Crystal, Symmetry, System, Theory, Remark, Result
Pb3CdSSe3, P4mm, under biaxial strain of -0.5% in the (001) plane, vdW-DF2, -, strain-induced change in total energy 0.573 meV atom⁻¹; half-trace of the in-plane stress tensor (compression negative) -0.535 GPa
La2Hf2O5Se2, I4/mmm, under biaxial strain of -1.5% in the (001) plane, SevenNet-0 (machine-learned potential), -, strain-induced change in total energy 3.964 meV atom⁻¹; half-trace of the in-plane stress tensor (compression negative) -2.294 GPa
C10H10F6ClN2P, C2/m, +4.5% shear strain between [100] and [010], r2SCAN+D3(BJ), -, strain-induced change in total energy 0.093 meV atom⁻¹; shear stress σs 0.059 GPa
Ba2RhPdSn4, Amm2, under biaxial strain of -3% in the (100) plane, SevenNet-0 (machine-learned potential), doubtful: it relaxed to a cell whose proportions differ from the given one's by over 8%, strain-induced change in total energy 6.237 meV atom⁻¹; half-trace of the in-plane stress tensor (compression negative) -1.235 GPa
AgCd2GaSe4, Cm, "+2% equibiaxial strain in (010), other strain components zero", DFT-PBEsol, -, strain-induced change in total energy 6.676 meV atom⁻¹; half-trace of the in-plane stress tensor (compression negative) 2.134 GPa
zinc-blende MgSe, -, under biaxial strain of +3% in the (001) plane, DFT (LDA), -, strain-induced change in total energy 5.348 meV atom⁻¹; half-trace of the in-plane stress tensor (compression negative) 1.077 GPa
In3Ga3P2As4, P3m1, under biaxial strain of +2.4% in the (11-20) plane, DFT-r2SCAN, -, strain-induced change in total energy 11.81 meV atom⁻¹; half-trace of the in-plane stress tensor (compression negative) 3.198 GPa
TiTaPt2AlCu3, Pmm2, under biaxial strain of -2% in the (001) plane, EAM (force field), doubtful: it relaxed to a cell whose proportions differ from the given one's by over 8%, strain-induced change in total energy 5.231 meV atom⁻¹; half-trace of the in-plane stress tensor (compression negative) -3.119 GPa
H-type La2Si2O7, -, uniaxially strained by -0.75% along [010], PET-MAD-S 1.6 (machine-learned potential), -, strain-induced change in total energy 0.336 meV atom⁻¹; applied uniaxial stress (σ > 0 for tension) -1.110 GPa
In3Al2PSb4, Cm, under +3% shear between [010] and [001], DFT-r2SCAN, -, strain-induced change in total energy 2.157 meV atom⁻¹; shear stress σs 0.755 GPa
W2SO5, P4mm, under +1.2% shear between [001] and [110], DFT-PBEsol, doubtful: it relaxed to a cell whose proportions differ from the given one's by over 8%, strain-induced change in total energy 0.062 meV atom⁻¹; shear stress σs 0.097 GPa
Ga2AlN2P, Imm2, +1% biaxial strain in the (010) plane, PET-MAD-S 1.6 (machine-learned potential), -, strain-induced change in total energy 2.399 meV atom⁻¹; half-trace of the in-plane stress tensor (compression negative) 2.817 GPa